Computed values

| Compound | Space group | Case | Theory | Remark | Formation energy [eV] |
|---|---|---|---|---|---|
| tetragonal RhCu2In | I-4m2 | neutral In-on-Rh antisite defect, 32-atom supercell, referenced to the pure elements | PET-OMAD-S (machine-learned potential) | - | 1.35 |
| monoclinic Zn3S2Se | Pm | neutral missing S atom (site 1 of 4), 24-atom supercell, referenced to the pure elements | r2SCAN+rVV10 | - | 4.30 |
| triclinic Sr3Ga3N5 | P-1 | neutral missing Sr atom (site 3 of 3), 44-atom supercell, referenced to the pure elements | r²SCAN | - | 5.07 |
| trigonal LaIrCoO6 | P312 | neutral H in an interstitial position, 27-atom supercell, referenced to the pure elements | r2SCAN+rVV10 | doubtful: it includes the strain energy of another functional's geometry | -0.87 |
| Zn7S5SeTe | R3m | neutral S interstitial, 42-atom cell, from the pure elements | BEEF-vdW | doubtful: it includes the strain energy of another functional's geometry | 1.57 |
| trigonal Cd5Zn3S7Se | P3m1 | neutral missing Cd atom (site 3 of 5), 48-atom supercell, referenced to the pure elements | r²SCAN | - | 4.29 |
| orthorhombic tin dibromide (SnBr2) | Pnma | neutral missing Br atom (2-fold site), supercell size: 24 atoms, chemical potential limit: Sn-rich | BEEF-vdW | doubtful: it includes the strain energy of another functional's geometry | 1.18 |
| hexagonal Ta6Ga5 | P63/mmc | neutral Ga self-interstitial, supercell size: 44 atoms, chemical potential limit: Ta-rich | optPBE-vdW | doubtful: it includes the strain energy of another functional's geometry | 0.68 |